Calculations on NaLaHf2O6 (P4/mmm) with MACE-MPA-0 (machine-learned potential) yield an isotropic shear modulus μ (Hill approximation) of 79.46 GPa, a VRH-averaged elastic modulus E of 206.8 GPa, an elastic constant C11 of 318.4 GPa, an elastic constant C12 of 79.98 GPa, an elastic constant C13 of 108.8 GPa and an elastic constant C33 of 331.4 GPa.